Within r²SCAN, CaBi₃O₄Te₂ (space group Cmcm) is found to have a total magnetic moment per atom of 0.00 μB per atom.